Calculated properties

compound, symmetry, system, theory, remark, result, experimental value
SrTh3CN3, Pm-3m, -, DFT-HSE06, -, E_form -1.1 eV atom⁻¹, -
Ti2Si, "I4/mcm, no. 140", -, DFT-PBEsol, -, cell volume per atom 15 A^3/atom, -
ScHf6Zr3N12, P2/m, -, DFT (LDA), -, shear modulus 144 GPa; elastic modulus (E) 359 GPa, -
TmZrGa4, C2/m, (10-3) surface, DFT-r2SCAN, "on (10−3), next to Ga, Tm and Zr", "energy barrier for N2 dissociation from the molecularly adsorbed state (r²SCAN) 1.25 eV; energy barrier for dissociating gaseous N2 on the surface (r²SCAN) 0.42 eV; energy of dissociatively adsorbed N2 with adjacent fragments, using the r²SCAN functional -1.39 eV; r2SCAN transition-state energy for N2 dissociation 0.42 eV", -
Ca7Zn16GeSb16, "Cm, no. 8", -, DFT-HSE06, -, density 5.44 g/cc; formation energy with respect to competing phases 23 meV/atom, -
Y2Te2O7, "P2/c, no. 13", -, DFT-r2SCAN, -, low-frequency dielectric constant 16, -
TaNbV16N18, P-6m2, -, DFT-PBEsol, -, shear modulus 266 GPa; elastic modulus (E) 640 GPa, -
Hg4Ti6Ta4O25, "P-1, no. 2", -, r2SCAN+U, -, first-stage gravimetric O2 release capacity 2.2 %, -
(112)-oriented InBrF2 surface, "I4_1/amd, no. 141", -, band alignment in G0W0 (on r2SCAN's bands), about 0.7 eV more on a face of like energy, quasiparticle ionisation energy (IE) from G_0W_0 10.69 eV; electron affinity χ of the lowest-energy surface from G_0W_0 4.79 eV, -
Ti7MoN8, "Amm2, no. 38", -, DFT-r2SCAN, -, cell volume per atom 10 A^3/atom, -
Sc2ZrGe5Te, "Pmmn, no. 59", -, "a learned potential, on a structure that the potential relaxed and DFT didn't", -, "volume after relaxation with a machine-learning interatomic potential instead of DFT 19.12 A^3/atom; MLIP formation energy (MLIP-relaxed structure, no DFT relaxation) -0.680 eV atom⁻¹; machine-learned force field energy above the hull of competing phases (MLFF-optimised geometry, not optimised by DFT) 52 meV/atom", -
Ag3ZrO4, "C2/m, no. 12", -, DFT-r2SCAN, -, largest atom-resolved magnetic moment 0.41 μB; magnetization 0.00 T; min(E_non-FM) − E_FM -16 meV per magnetic atom, -
KCu2NbSe4, "Ama2, no. 40", -, "the study of doping limits (r2SCAN+rVV10, against HSE06's band edges)", -, E_CBM − E_pin for n-type doping 0.48 eV; p-type Fermi level limit above E_v -0.20 eV; doping limit (lesser of n-type and p-type) -0.20 eV, -
MgAl2O4, P21/m, -, DFT-r2SCAN, -, shear modulus 112 GPa; elastic modulus (E) 276 GPa, "MgAl2O4 (Fd-3m): shear modulus 108.2 GPa (300 K); MgAl2O4 (spinel, Fd-3m): Young's modulus 260 GPa (298 K)"
Cu2AuO4, "C2/m, no. 12", -, DFT-r2SCAN, -, theoretical band-gap energy 0.0 eV, -
CaSn3O7, "Cc, no. 9", -, "the study of doping limits (r2SCAN, against HSE06's band edges)", -, p-type Fermi level limit above E_v 1.94 eV; E_CBM − E_pin for n-type doping -1.03 eV, -
CdZn3Sn4N8, "P-4, no. 81", -, DFT-HSE06, -, theoretical fundamental gap including spin–orbit effects 1.01 eV, -
Ni4Si3As, "Pm, no. 6", -, DFT-r2SCAN, -, E_form -0.4 eV atom⁻¹, -
Cs2LiAlAs2, "Ibam, no. 72", -, DFT-HSE06, -, theoretical band-gap energy 2.1 eV, -
(10-14)-oriented V12Co8ZnSi3 surface, "R-3m, no. 166", -, DFT-r2SCAN, -, surface energy σ 2.5 J/m2, -
AsON, "I2_12_12_1, no. 24", -, r2SCAN+rVV10, -, shear modulus 30 GPa; elastic modulus (E) 74 GPa, -
KVCl3, "P6_3/mmc, no. 194", -, r2SCAN+rVV10, -, theoretical band-gap energy 2.6 eV, -
delafossite CuCoO2, "R-3m, no. 166", -, r2SCAN+U, -, E_form -1.1 eV atom⁻¹, -
Ge2As2S5, "P-3m1, no. 164", -, r2SCAN+rVV10, -, cell volume per atom 20 A^3/atom, -
K4Sr4BiV3O16, "P1, no. 1", -, r2SCAN+U, -, shear modulus 29 GPa; elastic modulus (E) 74 GPa, -
CaPoO3, "R-3, no. 148", elements: metals, PBE0, -, minimum site-exchange energy of two unlike atoms 0.15 eV, -
Pb3Pt2Sn3O16, "P2, no. 3", -, HSEsol, -, theoretical smallest valence-to-conduction band separation at the same k-point 1.63 eV; theoretical fundamental gap including spin–orbit effects 1.44 eV; density 9.47 g/cc; formation energy with respect to competing phases 49 meV/atom, -
(110)-oriented AgScHfSe4 surface, "Imma, no. 74", -, DFT-r2SCAN, -, surface energy σ 0.5 J/m2, -
CsZnAmS3, "Cmcm, no. 63", -, DFT-r2SCAN, the magnetic order is undecided, net spin moment 1.0 μB per atom, -
KNaSb2F10, P1, -, DFT-HSE06, -, theoretical smallest valence-to-conduction band separation at the same k-point 4.28 eV; theoretical fundamental gap including spin–orbit effects 4.19 eV, -
ordered Cd0.5Zn0.5Te, "I-42d, no. 122", H interstitial (H_i), "the study of a defect (r2SCAN, against HSE06's band edges)", -, defect formation enthalpy at mid-gap E_F under the growth conditions most favourable to the defect 1.99 eV, -
indium(III) borate (InBO3), "P-31c, no. 163", (10-10) facet, DFT-r2SCAN, -, surface energy σ 1.3 J/m2, -